Q: What does PBEsol ΔSCF on r²SCAN+rVV10 geometries give for an S atom (in F3S; bonded to 3 F, and to O of the surface) of reacted SF4 (split into F3S (on O) and F (on Al)) on bare, unpassivated (0001) surface of the α polymorph of Al2O3 (coverage 0.73 per nm²) (remark: not checked against measurements; other products may be lower; less sure, as electrons probably drifted into a level that the hole pulls down)?
A: The XPS chemical shift of S 2p3/2 vs. S bonded to 4 F in SF4(g) is -2.51 eV.